Calculated properties

Au₃Cu₃Sn₂ in Amm2, No. 38, neutral interstitial H, 32-atom cell, chemical potentials of the pure elements | r2SCAN (remark: doubtful: it includes the strain energy of another functional's geometry) | formation energy: 1.09 eV
WMoSe₄ in P6̄m2, No. 187, neutral vacancy on the W sublattice, 24-atom cell, chemical potentials of the pure elements | PBE+D3(BJ) | formation energy: 4.84 eV
ZnIn2S4, neutral In-on-Zn antisite in a sheet, 28-atom cell, from the pure elements | PET-OMat-S (machine-learned potential) | formation energy: -0.45 eV
K₂TiF₆ in P3̄m1, No. 164, neutral F self-interstitial, 27-atom cell, chemical potentials of the pure elements | SevenNet-l3i5 (machine-learned potential) | formation energy: 0.41 eV
HfSTe, neutral vacancy on the Hf sublattice in a sheet, 36-atom cell, chemical potentials of the pure elements | PBE (remark: doubtful: it includes the strain energy of another functional's geometry) | formation energy: 3.97 eV
MgZn₂O₃ in P3m1, No. 156, neutral vacancy on the O sublattice (site 6 of 6), 36-atom cell, chemical potentials of the pure elements | MACE-MPA-0 (machine-learned potential) | formation energy: 4.26 eV
In₃GaAl₂P₆ in P3m1, No. 156, neutral vacancy on the P sublattice (site 3 of 6), 36-atom cell, chemical potentials of the pure elements | MACE-MPA-0 (machine-learned potential) | formation energy: 1.35 eV
B1 InN, neutral vacancy on the In sublattice, supercell of 32 atoms, under indium-rich conditions | PBE | formation energy: 3.55 eV
CeZrO2S2 in R3m, neutral Ce vacancy, 24-atom cell, from the pure elements | PET-OMat-S+D3(BJ) (machine-learned potential) | formation energy: 6.85 eV
HfTiN₂ in P2/m, No. 10, neutral interstitial H, 24-atom cell, chemical potentials of the pure elements | PBEsol | formation energy: 1.80 eV
In₄GaAlSb₆ in Pm, No. 6, neutral vacancy on the In sublattice (site 4 of 4), 24-atom cell, chemical potentials of the pure elements | PET-OMat-S+D3(BJ) (machine-learned potential) | formation energy: 2.13 eV
SnSi₇ in Cmm2, No. 35, neutral interstitial Cu, supercell of 24 atoms, under tin-rich conditions | MS2 (remark: doubtful: it includes the strain energy of another functional's geometry) | formation energy: 1.54 eV
L11 NiCu, neutral interstitial H, supercell of 32 atoms, under copper-rich conditions | PBEsol | formation energy: -0.18 eV
Ge₂STe in Pm, No. 6, neutral antisite Ge on the Te sublattice, 32-atom cell, chemical potentials of the pure elements | PET-OMat-S (machine-learned potential) | formation energy: 1.18 eV
PtNi3Ge2Si2 in Pm, neutral Si-on-Ni antisite (site 1 of 3), 32-atom cell, from the pure elements | r2SCAN (remark: doubtful: it includes the strain energy of another functional's geometry) | formation energy: 2.60 eV
NiSbS in P2₁3, No. 198, neutral vacancy on the S sublattice, 24-atom cell, chemical potentials of the pure elements | MACE-MPA-0 (machine-learned potential) | formation energy: 2.04 eV
Hf₃TiC₄ in R3̄m, No. 166, neutral vacancy on the Hf sublattice (site 1 of 2), 32-atom cell, chemical potentials of the pure elements | PBE | formation energy: 9.26 eV
BaAg₂O₂ in I4₁/amd, No. 141, neutral vacancy on the Ag sublattice, 30-atom cell, chemical potentials of the pure elements | r2SCAN | formation energy: 1.38 eV
Si₆C₅Ge in Cm, No. 8, neutral interstitial Cu, 24-atom cell, chemical potentials of the pure elements | PET-OMat-S (machine-learned potential) | formation energy: 3.74 eV
GeSi₁₃ in Cm, No. 8, neutral antisite Ge on the Si sublattice (site 4 of 13), supercell of 42 atoms, under silicon-rich conditions | PBE (remark: doubtful: it includes the strain energy of another functional's geometry) | formation energy: -0.06 eV
spinel ZnGa2O4 in Fd-3m, neutral Ga vacancy, 28-atom cell, from the pure elements | MACE-MPA-0 (machine-learned potential) | formation energy: 8.90 eV
Mg2CdZn2O5 in R3m, neutral Cd-on-Mg antisite (site 2 of 2), 30-atom cell, from the pure elements | SevenNet-0 (machine-learned potential) | formation energy: 3.34 eV
AlN, neutral vacancy on the Al sublattice in a sheet, supercell of 32 atoms, under nitrogen-rich conditions | PBE | formation energy: 8.09 eV
NbSiAs in P4/nmm, No. 129, neutral vacancy on the As sublattice, 24-atom cell, chemical potentials of the pure elements | PET-OMAD-S (machine-learned potential) | formation energy: 2.30 eV